| Compound | Space group | Method | Remark | E$_{surf}$ [J m⁻²] |
|---|---|---|---|---|
| rhombohedral Cr$_3$N$_2$ (20$\bar{2}$5) | R$\bar{3}$c, no. 167 | r2SCAN | - | 1.77 |
| cubic ordered GaSb$_{0.75}$As$_{0.25}$ (331) | P$\bar{4}$3m, no. 215 | r2SCAN+rVV10 | may be polar | 0.84 |